Crystal, Space group, Method, Absorption edge at α = 10 μm⁻¹ [eV], Reflectance at 589 nm [%], Refractive index at 589 nm, Extinction coefficient k at 589 nm, Refractive index at 193 nm, Extinction coefficient k at 193 nm
SrO2, Pnma, r2SCAN meta-GGA, 6.568, 6.917, 1.714, 0.000, 1.943, 0.133